Computed values

When the reaction Cl* + H* → HCl(g) (recombinative desorption) at neighbouring atoms of two dimers in one row (Si-Cl and Si-H) on otherwise H-covered Si(001)-2×1, with one Ge atom in the nearest like top site that isn't bonded to the site (2.36 nm² cell) is calculated with r2SCAN+rVV10 (remark: not checked against measurements), the reaction energy with products at infinite separation is 3.16 eV, the energy change of reaction up to the adsorbed products is 3.12 eV and the E_des (product) is 0.04 eV.

When the elementary step SiH4* + * → SiH3* + H* on Ru(10-11) is calculated with rev-vdW-DF2 (remark: not checked against measurements), the reaction energy with each species adsorbed separately is -1.04 eV.

When the gas-phase ion-pair formation e⁻ + Sn(CH2Ph)Cl3 → Sn(CH2Ph)Cl2⁺ + Cl⁻ + e⁻ is calculated with PBE0-D3(BJ)//ωB97X-D3(BJ) (remark: not checked against measurements), the 0 K thermochemical threshold energy is 7.51 eV.

When AlClI2* on Al-terminated Al3Ta(110) is calculated with RPBE//rev-vdW-DF2 (remark: the same calculation in rev-vdW-DF2 missed its lab check), the adsorbate binding energy (negative = attractive) is -1.55 eV and the formation energy w.r.t. Al(s) + HCl(g) + HI(g) + H2(g) is -4.29 eV.

We ran r2SCAN+rVV10 on the reaction Si2H6(g) → Si2H5* + H* (dissociative adsorption) at the two atoms of one dimer (bare Ge and bare Ge) on clean Ge(001)-(2×1) surface, εxx = εyy = −1.5% (surface cell area 2.48 nm²) and found that its d(Si–Ge) at the TS (bond formed) is 2.77 Å, its d(H–Ge) at the TS (bond formed) is 1.68 Å, its d(Si–H) at the TS (bond cleaved) is 1.77 Å and its lower bound on the size of the imaginary frequency along the reaction coordinate at the TS is 221 cm-1.

We ran r2SCAN+rVV10 on r2SCAN geometries on (111) cleavage through a layer of interstitial Li in Si (elemental silicon) (Fd-3m, #227) (Γ_Li = 1.95 nm⁻² (1 per 4 primitive 2D cells), cell charge q = 0, cleaved between atomic planes spaced by 2.36 Å) (remark: not checked against measurements) and found that its change in the work of rigid separation from the pure host value, per lithium atom is -1.05 eV, its rigid-block cohesive strength estimated at the separation of maximum traction in r2SCAN is 18.5 GPa and its relative change in peak traction compared with the pure crystal, estimated at the r2SCAN peak opening is -18.5 %.

When an O atom (bonded to 2 Ga and 2 Zn; 2.89 Å from the defect) at interstitial H (charge -1; as H on metal; nearest metals Ga at 1.6 Å, Zn at 1.8 Å, Zn at 2.8 Å, Ga at 2.9 Å and Ga at 2.9 Å) in a-GaZnO (Ga:Zn = 1:2) is calculated with LAK on r2SCAN geometries (remark: such values missed their lab check; a learned potential made the glass; usually not the lowest form at this charge), the ¹⁷O quadrupole coupling C_Q (eQV_zz/h) is 3.16 MHz.

When Mo(CO)(ads) on Mo(321) is calculated with rev-vdW-DF2 (remark: this method missed its lab check), the formation energy w.r.t. Mo(s) + CH4(g) + H2O(g) + H2(g) is 0.83 eV.